{"formula": "reaction Rh(C2H4)2(acac)* → Rh(CH3C(O)CHC(CH2)O)(C2H4)2* + H* on Rh(111) precovered with 1.3 acac per nm²", "case": "1.57 nm² cell, acac: acetylacetonate", "xc": "harmonic transition-state theory on r2SCAN+rVV10//rev-vdW-DF2", "remark": "the same calculation in rev-vdW-DF2 missed its lab check on clean surfaces' barriers; any barrier to entering the layer is left out; the slab's lower magnetic state isn't used; may be too fast, as any rise to the separated fragments isn't counted", "log10 of the reactive sticking coefficient at 300 °C, neglecting site blocking by the layer": 0.0}
{"formula": "the reaction MoCp2Cl2* → MoCpCl2* + (Cp)* on Mo(110) precovered with 5.7 CH3 per nm²", "case": "1.75 nm² cell", "xc": "harmonic transition-state theory on r2SCAN+rVV10//rev-vdW-DF2", "remark": "the same calculation in rev-vdW-DF2 missed its lab check on clean surfaces' barriers; any barrier to entering the layer is left out; no saddle, and the path may rise further; may be too fast, as any rise to the separated fragments isn't counted", "log10 of the reactive sticking coefficient at 300 °C, neglecting site blocking by the layer": 0.0}
{"formula": "surface reaction CH3CH2I_ads → CH3CHI_ads + H_ads on Ir(111) with 7.8 × 10¹⁴ cm⁻² of preadsorbed CO", "case": "1.03 nm² cell", "xc": "harmonic transition-state theory on rev-vdW-DF2", "remark": "this method missed its lab check on clean surfaces' barriers; the barrier may be too high, as the path starts above the reactants' lowest state; the layer rearranges into a higher form than its reference, and a lower one may exist", "log10 of the reactive sticking coefficient at 300 °C, neglecting site blocking by the layer": -10.0}
{"formula": "the reaction H2O* → OH* + H* on Ru(10-15) precovered with 5.9 C2H5 per nm²", "case": "1.35 nm² cell", "xc": "harmonic transition-state theory on RPBE//rev-vdW-DF2", "remark": "the layer has a lower arrangement that the search missed; the search may have missed a lower arrangement of the layer; any barrier to entering the layer is left out", "log10 of the reactive sticking coefficient at 300 °C, neglecting site blocking by the layer": -12.4}
{"formula": "bond scission step AlCl3* → AlCl2* + Cl* on the Al/Sc-terminated (111) facet of Al3Sc at an initial coverage of 5.2 I* per nm²", "case": "1.16 nm² cell", "xc": "harmonic transition-state theory on rev-vdW-DF2", "remark": "this method missed its lab check on clean surfaces' barriers; the saddle has no imaginary mode on a rigid slab; the layer rearranges into a higher form than its reference, and a lower one may exist; any barrier to entering the layer is left out; may be too fast, as any rise to the separated fragments isn't counted", "log10 of the reactive sticking coefficient at 300 °C, neglecting site blocking by the layer": 0.0}
{"formula": "elementary step SiH2I2* → SiHI2* + H* on the Cl-precovered (8.8 per nm²) Si-terminated RhSi(011) surface of MnP type, axes b < a < c", "case": "1.58 nm² cell", "xc": "harmonic transition-state theory on r2SCAN+rVV10//rev-vdW-DF2", "remark": "the same calculation in rev-vdW-DF2 missed its lab check on clean surfaces' barriers; any barrier to entering the layer is left out; no saddle, and the path may rise further", "log10 of the reactive sticking coefficient at 300 °C, neglecting site blocking by the layer": -3.3}